the second transition state in the aqueous cleavage of the Hf-N bond of Hf(OH)3-NHHf(OH)3 (a cluster model of the oxidised surface of a nitride of Hf) by HF with H3O⁺, 3 further explicit waters, etchant at 1 mol/L, its parts already together, a path on which the metal first binds the new group; at this point: Hf-N breaks and H transfer
functional: B3LYP-D4/C-PCM
Hf–N distance to the leaving group: 3.013 Å
magnitude of the unstable-mode frequency: 144 cm^-1